Computed values

At the BLYP+U level, M-type GdTaO4 (C2/c) shows a largest spin moment on one atom of 6.839 μB.
According to SevenNet-l3i5 (machine-learned potential), a chlorine substitutional on sulfur (ClS) in triclinic Cu<sub>2</sub>ZnSnSSe<sub>3</sub> (P1) (1 in 4) has a substitution energy of 0.04 eV.